Simulation summary

Crystal, Space group, System, Functional, Remark, Result
cubic Y2O3, Ia-3, "vacancy of Y, on the Y site with 6 O neighbours at a mean 2.28 Å, net spin 0 μB at charge -1 and 1 μB at charge -2, in a metastable form at charge -2", HISS, one charge is never the lowest (negative U), "ΔQ (-1/-2) 6.68 amu^½ Å; largest atom displacement on changing charge state, -1/-2 1.02 angstrom"
tetragonal rutile SnO₂, -, "point defect C_O, net spin moment: 0 μB for charge 0, 1 μB for charge -1", DFT-r2SCAN, one charge is never the lowest (negative U); a lower electronic state was found, "ΔQ (0/-1) 1.86 amu^½ Å; largest atom displacement on changing charge state, 0/-1 0.08 angstrom"
GaAs, -, "point defect Nb_Ga, net spin moment: 1 μB for charge +1, 2 μB for charge 0", DFT-r2SCAN, -, "ΔQ (+1/0) 1.25 amu^½ Å; largest atom displacement on changing charge state, +1/0 0.04 angstrom"
Ge on Si's site near the interface of HfO2/SiO2 on Si(001), -, "1.2 Å into the amorphous SiO2 from interface 2, the first interface of SiO2 with HfO2, at a site bonded to 4 O", DFT-HSE06, one site in one model; one charge is only metastable; includes a wider rearrangement of the stack; this method missed its lab check; includes rebonding, ΔQ (0/-1) 14.5 amu^½ Å
zircon-type HfSiO₄, -, "point defect Bi_Hf, net spin moment: 1 μB for charge 0, 0 μB for charge -1", DFT-HSE06, -, "ΔQ (0/-1) 1.45 amu^½ Å; largest atom displacement on changing charge state, 0/-1 0.08 angstrom"
zinc blende Si₀.₅Ge₀.₅, -, "V_Ge–V_Ge complex, chemically ordered alloy, total spin moment of 1 μ_B in the -1 charge state and 0 μ_B in the -2 charge state", DFT-r2SCAN, the same atoms are lower as another defect, "ΔQ (-1/-2) 2.41 amu^½ Å; largest atom displacement on changing charge state, -1/-2 0.23 angstrom"
monoclinic HfO₂, P2₁/c, "Hᵢ–Ca_Hf complex, net spin moment: 1 μB for charge +2, 0 μB for charge +1", DFT-r2SCAN, the same atoms are lower as another defect; one charge would lose its carrier to a band, "ΔQ (+2/+1) 2.81 amu^½ Å; largest atom displacement on changing charge state, +2/+1 0.25 angstrom"
zinc blende SiC, -, "vanadium on the Si site, net spin moment: 0 μB for charge +1, 1 μB for charge 0", DD-r2SCAN, -, "ΔQ (+1/0) 0.59 amu^½ Å; largest atom displacement on changing charge state, +1/0 0.05 angstrom"
ceria (CeO2), Fm-3m, "Sc on Ce's site, net spin 3 μB at charge +2 and 2 μB at charge +1", DFT-HSE06, the same atoms are lower as another defect, "ΔQ (+2/+1) 3.10 amu^½ Å; largest atom displacement on changing charge state, +2/+1 0.36 angstrom"
ZrSiO4, I41/amd, "P on Si's site, net spin 1 μB at charge -2 and 0 μB at charge -3, in a metastable form at charge -3", DFT-HSE06, one charge is never the lowest (negative U), "ΔQ (-2/-3) 2.52 amu^½ Å; largest atom displacement on changing charge state, -2/-3 0.35 angstrom"
anatase TiO₂, -, "point defect Y_Ti, net spin moment: 2 μB for charge +1, 1 μB for charge 0", DFT-HSE06, the same atoms are lower as another defect, "ΔQ (+1/0) 2.96 amu^½ Å; largest atom displacement on changing charge state, +1/0 0.24 angstrom"
ZnO, -, "point defect Ni_Zn, net spin moment: 3 μB for charge +1, 2 μB for charge 0", DFT-r2SCAN, -, "ΔQ (+1/0) 1.61 amu^½ Å; largest atom displacement on changing charge state, +1/0 0.18 angstrom"
bixbyite In₂O₃, Ia-3, "V_O–Sn_In complex, 6-fold O-coordinated In site, mean distance 2.19 Å, total magnetic moment 1 μB for q = +2 and 0 μB for q = +1", HISS, one charge is never the lowest (negative U); the pair isn't bound at some charges, "ΔQ (+2/+1) 3.31 amu^½ Å; largest atom displacement on changing charge state, +2/+1 0.23 angstrom"
Si, -, "Te_Si–C_Si complex, net spin moment: 1 μB for charge +1, 0 μB for charge 0", DD-r2SCAN, -, "ΔQ (+1/0) 0.87 amu^½ Å; largest atom displacement on changing charge state, +1/0 0.08 angstrom"
CdTe, -, "point defect Hᵢ, net spin moment: 1 μB for charge 0, 0 μB for charge -1", DFT-r2SCAN, one charge is never the lowest (negative U), "ΔQ (0/-1) 17.90 amu^½ Å; largest atom displacement on changing charge state, 0/-1 2.51 angstrom"
alpha-Al2O3, R-3c, "Ga on Al's site next to a vacancy of O, net spin 0 μB at charge 0 and 1 μB at charge -1", HISS, -, "ΔQ (0/-1) 3.01 amu^½ Å; largest atom displacement on changing charge state, 0/-1 0.29 angstrom"